compound & case & theory & remark & result \\
\hline
F occupying an interstitial site at the coincidence boundary between Al$_3$Sc(111) and N-terminated TiN(111) & Γ = 1/0.87 atoms/nm², 1:4 interface supercell, twisted by 0°, TiN lattice strained -3.4% and -3.4% & r²SCAN & not checked against measurements; an idealized interface, with no sites tried inside the TiN & E$_{seg}$,min (bulk interstitial reference in Al$_3$Sc, negative = bound) -1.17 eV \\
boron incorporated interstitially at the coincidence phase boundary between (111)-oriented Al$_3$Sc and (0001)-oriented titanium & lowest-energy interstitial site, 1 solute atom per 0.87 nm², 1:4 surface-cell match, 0° rotation, Ti strains of -1.6% and -1.6% & r²SCAN & not checked against measurements; an idealized interface, with no sites tried inside the Ti & E$_{segr}$ vs interstitial solute in bulk Al$_3$Sc (<0 = bound) -1.24 eV \\
interstitial N at the coincidence interface of Al3Sc(111) with N-terminated WC-type TaN(0001) & one solute atom per 0.87 nm², matched at 1:4 surface cells, rotated by 0°, TaN strained by -1.6% and -1.6% & RPBE & not checked against measurements; an idealized interface, with no sites tried inside the TaN & E$_{seg}$,min (bulk interstitial reference in Al$_3$Sc, negative = bound) -0.28 eV \\
interstitial H at the Σ11 (113)[1-10] symmetric tilt grain boundary in L12 Al3Sc & preferred interstitial site, areal solute density 1/1.11 nm⁻² & r²SCAN & not checked against measurements & E$_{segr}$ vs interstitial solute in bulk Al$_3$Sc (<0 = bound) -0.81 eV \\
boron incorporated interstitially at the coincidence phase boundary between (111)-oriented Al$_3$Sc and (0001)-oriented ruthenium & lowest-energy interstitial site, 1 solute atom per 0.87 nm², 3:13 surface-cell match, 16.1° rotation, Ru strains of 2.7% and 2.7% & r²SCAN & not checked against measurements; an idealized interface, with no sites tried inside the Ru & E$_{segr}$ vs interstitial solute in bulk Al$_3$Sc (<0 = bound) -1.38 eV \\